First-principles data

- freestanding (101)-oriented ZrO₂ thin film 8 cation layers thick, cut from the ferroelectric orthorhombic Pca2_1 phase, polar c axis, 1×2 supercell, 3 F⁻ adsorbed on the positive surface and as many O replaced by F on the negative surface per 74 Å² cell: r2SCAN on r2SCAN+rVV10 geometries (remark: not checked against measurements) energy of the parent bulk crystal relative to the bulk monoclinic (P21/c) phase 50.0 meV per cation, ΔE_vac (P+ surface minus P− surface) 1.19 eV
- slab model of the orthorhombic Pbcn HfO₂ (001) surface (free-standing, 2 cation layers), clean slab, indexed to a 4.9 × 5.7 × 5.2 Å bulk cell: r2SCAN+rVV10 (remark: not checked against measurements) energy of the parent bulk crystal relative to the bulk monoclinic (P21/c) phase 120.4 meV per cation
- freestanding (001)-oriented Hf₀.₅Zr₀.₅O₂ thin film 6 cation layers thick, cut from the ferroelectric orthorhombic Pca2_1 phase, polar axis c, Hf and Zr in alternate planes, with 2 × (OH⁻ added on the positive face and H⁺ added on the negative face) per 26 Å² cell, faces named by its polarization as cut: one-shot HSE06 on r2SCAN+rVV10 orbitals and geometries (remark: not checked against measurements) energy of the parent bulk crystal relative to the bulk monoclinic (P21/c) phase 66.7 meV per cation